DFT results

HfZrO4 (Pc), Sr on Hf's site, polar orthorhombic phase, Hf and Zr in alternate (001) planes, charge -1, spin 1/2, about C1 symmetry, nucleus: Hf with 7 O at 2.03 to 2.26 Å, 2.08 Å from the atom with the most spin by HSE06 hybrid DFT (remark: this charge is never the stable one; the isotropic part lacks core polarization) → isotropic hyperfine coupling constant of ¹⁷⁷Hf -25.7 MHz, ¹⁷⁷Hf anisotropic hyperfine parameter b (A∥ = a + 2b) -0.81 MHz
hafnon (HfSiO4), pair made of yttrium incorporated on the hafnium sublattice and silicon on the hafnium site, charge 0, spin 1/2, about Cs symmetry, nucleus: Hf with 8 O at 2.08 to 2.29 Å, 4.13 Å from the atom with the most spin by r²SCAN on HSE06 geometries (remark: a lower, rearranged state exists; the isotropic part lacks core polarization) → isotropic hyperfine coupling constant of ¹⁷⁷Hf -1.62 MHz, ¹⁷⁷Hf anisotropic hyperfine parameter b (A∥ = a + 2b) 0.17 MHz
m-HfO2, pair made of lanthanum incorporated on the hafnium sublattice and lanthanum incorporated on the hafnium sublattice, charge -1, spin 1/2, about C1 symmetry, nucleus: Hf with 7 O at 2.05 to 2.24 Å, 2.15 Å from the atom with the most spin by r²SCAN on HSE06 geometries (remark: this charge is never the stable one; the isotropic part lacks core polarization) → isotropic hyperfine coupling constant of ¹⁷⁷Hf -18.3 MHz, ¹⁷⁷Hf anisotropic hyperfine parameter b (A∥ = a + 2b) -0.64 MHz